vacuum-separated HfO2 (001) slab containing 6 cation layers and constructed from the monoclinic structure (space group P21/c), 2×1 cell, bare, 2 Dy_Hf + 1 V_O per 53 Å² cell, dopants in the second cation layer; r²SCAN on r²SCAN+rVV10 geometries (remark: the same calculation in r2SCAN+rVV10 missed its lab check; includes a lasting rearrangement of the host); segregation energy of Dy from the film's middle, negative if favorable: -0.314 eV per Dy
a free-standing (-111) film of 6 cation layers cut from monoclinic (P21/c) Hf0.5Zr0.5O2, Hf and Zr in alternate planes, bare, doped with 2 Dy for Hf and 1 O vacancy per 44 Å² cell, dopants in the outermost cation layer; LDA on r²SCAN+rVV10 geometries (remark: the same calculation in r2SCAN+rVV10 missed its lab check); segregation energy of Dy from the film's middle, negative if favorable: -1.052 eV per Dy